Within vdW-DF-cx, the (110) surface of Ge2N2O [Cmc21] (9.8 Å film) is found to have an IP of 6.53 eV.
The (001) facet of CrB-type NbB (6.3 Å thick film) was studied in PBE (remark: doubtful: it includes the strain energy of another functional's geometry), where its surface energy γ equals 3.20 J/m^2.
Within RPBE, a (001) film of AuGa (about 13 Å thick, with Sn for the outermost Ga) is found to have a near-Fermi-level density of states (DOS, window half-width ≈ 0.2 eV) of 0.432 states/eV per atom.
The (11-20) surface of VTiCN [R3m] (7.3 Å film) was studied in LDA, where its near-Fermi-level density of states (DOS, window half-width ≈ 0.2 eV) equals 0.547 states/eV per atom.